Simulation summary

Calculations on a neutral Hᵢ center in Hg₃Zn₃S₄Se₂ (Pmm2) (24-atom host supercell, chemical potentials taken from the elemental phases) with PBEsol yield a defect formation energy of 1.27 eV. With PBEsol, we obtain for a neutral V_Se center (site 5 of 6) in MgCd₂Zn₃Se₆ (P3m1) (36-atom host supercell, chemical potentials taken from the elemental phases) a defect formation energy of 3.52 eV. With r2SCAN, we obtain for a neutral Co_B center in CeCo₃B₂ (P6/mmm) (36-atom host supercell, chemical potentials taken from the elemental phases) a defect formation energy of 2.39 eV. With MACE-MPA-0 (machine-learned potential), we obtain for a neutral Zr vacancy in ZrCoNiZn (F-43m) (32-atom cell, from the pure elements) a defect formation energy of 3.15 eV. With OFR2, we obtain for a neutral Zr-on-Sc antisite in MgScZr (P4/nmm) (24-atom cell, from the pure elements) (remark: doubtful: it includes the strain energy of another functional's geometry) a defect formation energy of 0.12 eV. Calculations on a neutral Sn_Nb center in NbSn₂S₆ (R3̄) (36-atom host supercell, chemical potentials taken from the elemental phases) with r2SCAN+D3(BJ) yield a defect formation energy of 1.72 eV. Calculations on a neutral Pᵢ center in In₂Al₅P₅As₂ (R3m) (42-atom host supercell, chemical potentials taken from the elemental phases) with PBEsol (remark: doubtful: it relaxed to a cell whose proportions differ from the given one's by over 8%) yield a defect formation energy of 2.42 eV. With LDA, we obtain for a neutral Rb vacancy in RbNaZnS2 (C2/c) (30-atom cell, from the pure elements) (remark: doubtful: it includes the strain energy of another functional's geometry) a defect formation energy of 3.24 eV. With r2SCAN+rVV10, we obtain for a neutral Hᵢ center in Pb₂Cd₂SnSe₅ (C2/m) (30-atom host supercell, chemical potentials taken from the elemental phases) a defect formation energy of 1.52 eV. Calculations on a neutral La vacancy in LaRuNAs (P4/nmm) (32-atom cell, from the pure elements) with r2SCAN yield a defect formation energy of 4.48 eV. With r2SCAN+SOC, we obtain for a neutral V_Nb center in Ti₂NbPd (P4/mmm) (32-atom host supercell, chemical potentials taken from the elemental phases) (remark: doubtful: it includes the strain energy of another functional's geometry) a defect formation energy of 2.69 eV. Calculations on a neutral Cu vacancy in SrRuCuO5 (C2/c) (32-atom cell, from the pure elements) with HSE06 (remark: doubtful: it includes the strain energy of another functional's geometry) yield a defect formation energy of 1.50 eV.